DFT (PBE) run on wurtzite SiC finished: lattice constant a = 3.091 Å, lattice constant c = 5.072 Å, density = 3.174 g/cm³, mean distance to the nearest neighbour = 1.892 Å, mean distance from Si to its 4 nearest neighbours = 1.896 Å [measured: a = 3.076, c = 5.058 Å (2H), density 3.2 g/cm³ (2H wurtzite, single crystal, X-ray density, X-ray diffraction)]